With HSE06 on r2SCAN geometries, we obtain for an In atom (bonded to 6 O; 3.38 Å from the defect) at interstitial H (charge -1; as H on metal; nearest metals Ga at 1.6 Å, In at 2.0 Å, Ga at 2.9 Å, Ga at 3.1 Å and Ga at 3.1 Å) in low-density a-InGaZnO4 (ρ = 5.24 g/cm³) (remark: such values missed their lab check, which had only other elements; a learned potential made the glass; usually not the lowest form at this charge) a ¹¹⁵In NQCC (C_Q) of -258 MHz. Calculations on Rh_6 on Ru(0001)-(2×2)-O (0.25 ML, hcp sites) (energetically best mounded or standing shape) with r2SCAN+rVV10 (remark: the slab's magnetism may be an artefact) yield a d_min(Rh-Rh) in the cluster of 2.45 Å, a min. distance to a surface oxygen atom of 2.03 Å, a Σq_Bader over the cluster atoms of 0.33 e, a μ_spin(cluster), Hirshfeld of 4.4 μB and a binding energy of the cluster to the surface, relative to the free cluster in the same frozen geometry (positive if bound) of 12.41 eV.